Computed values

Calculations on Y2RuRh (space group Fm-3m) with DFT (r2SCAN) yield an interband ε_2 at 0.5 eV of 36, an interband ε_2 at 0.75 eV of 43, an interband ε_2 at 1 eV of 22, an interband ε_2 at 1.25 eV of 17, an interband ε_2 at 1.5 eV of 15 and an interband ε_2 at 2 eV of 8.0.
With DFT (r2SCAN), we obtain for La3CoAl (space group C2/m, monoclinic) an interband ε_2 at 3 eV of 14 and an interband ε_2 at 5 eV of 5.7.